Computed values

Σ = 5 (740)/(810) asymmetrical tilt boundary about [001] in face-centred cubic Al by PBEsol (remark: the same calculation in r2SCAN missed its lab check) -> grain boundary energy 0.570 J m-2